| formula | symmetry | system | theory | E_surf [J m⁻²] |
|---|---|---|---|---|
| barium mercury oxide BaHgO2 | No. 140 | (100) face | r2SCAN meta-GGA | 0.52 |
| Ba2Si(BF4)2F6(010) surface | No. 12 | - | r2SCAN meta-GGA | 0.27 |
| PdPt9 intermetallic | No. 83 | (201) face | r2SCAN meta-GGA | 1.95 |
| Ca2NbMoO6 | P21/c | (110) surface | r2SCAN meta-GGA | 1.42 |
| TiVZn6 intermetallic | No. 225 | (311) face | r2SCAN meta-GGA | 1.69 |
| molybdenum manganese carbide MoMn5C3 | No. 8 | (131) face | r2SCAN meta-GGA | 1.99 |
| YThCrCoSi4 | Pmmn | (112) surface | r2SCAN meta-GGA | 1.52 |
| ScNi2 intermetallic | No. 227 | (311) face, no spin | r2SCAN meta-GGA | 2.06 |
| magnesium rhodium zinc boride Mg2Rh5ZnB2 | No. 127 | (310) face | r2SCAN meta-GGA | 2.01 |
| calcium beryllium phosphide CaBe5P4 | No. 186 | (10-10) face | r2SCAN meta-GGA | 0.65 |
| bismuth tantalum chloride BiTaCl8 | No. 15 | (111) face | r2SCAN+rVV10 | 0.13 |
| molybdenum nitride MoN9 | No. 87 | (120) face | r2SCAN meta-GGA | 0.03 |
| PbSn2 | C2/m | (312) surface | r2SCAN meta-GGA | 0.59 |
| BaIn2Sb2 | R-3m | (10-14) surface | r2SCAN+rVV10 | 0.45 |
| TaFe2 | Fd-3m | (210) surface | r2SCAN meta-GGA | 3.01 |
| manganese sulfide MnS2 | No. 227 | (210) face | r2SCAN+rVV10 | 0.92 |